Calculated properties

VSi2 in P3212 | MS-PBEl | density of states within about 0.4 eV of the Fermi level: 0.445 states/eV per atom
CV2 in P-3m1 | HSE06 | density of states within about 0.4 eV of the Fermi level: 0.343 states/eV per atom
Si$_{3}$Y in I4/mmm, As incorporated on the Si sublattice (site 2 of 2), site fraction 1/24 | HSE06 | density of states within about 0.4 eV of the Fermi level: 0.308 states/eV per atom
Ca$_{2}$Pt$_{3}$Si$_{4}$Ti in C222, Pd incorporated on the Pt sublattice (4-fold site), site fraction 1/9 | LDA | density of states within about 0.4 eV of the Fermi level: 0.497 states/eV per atom
MgPt$_{2}$W in P4/mmm, neutral vacant Pt site, 32 atoms/cell | r2SCAN | density of states within about 0.4 eV of the Fermi level: 0.453 states/eV per atom
MAX-phase CGaNb$_{2}$, Zn incorporated on the Ga sublattice, site fraction 1/8 | r2SCAN+D3(BJ) | density of states within about 0.4 eV of the Fermi level: 0.380 states/eV per atom
As$_{2}$La$_{6}$P$_{3}$Se in P$\bar{1}$, neutral interstitial H, 36 atoms/cell | PBEsol | density of states within about 0.4 eV of the Fermi level: 0.198 states/eV per atom
PS$_{2}$Zr$_{2}$ in R$\bar{3}$m, Se incorporated on the S sublattice, site fraction 1/14 | rVV10 | density of states within about 0.4 eV of the Fermi level: 0.354 states/eV per atom